First-principles data

[r²SCAN + T-matrix and Boltzmann transport] β-Ga2O3 [No. 12], V_O, threefold-coordinated O site with two tetrahedral Ga neighbors, neutral charge state, defect concentration 1 × 10²⁰ cm⁻³ (remark: this method missed its lab check; the longest shear waves are probably too slow; a lower structure may have been missed; this charge state may not be the stable one): avg. phonon-defect relaxation rate 1/τ_def (f = 1 THz) = 0.14 ns⁻¹